Calculated properties

When C24H38N6O4P2PdS4 (P-1) is calculated with r2SCAN+rVV10, the field gradient Vzz (P) is -3.43 ×10²¹ V/m² and the field gradient's asymmetry (P) is 0.92.
When In4Au2Sr3 (C2/m) is calculated with r²SCAN, the states at Fermi level with spin-orbit coupling is 0.47 per eV per atom.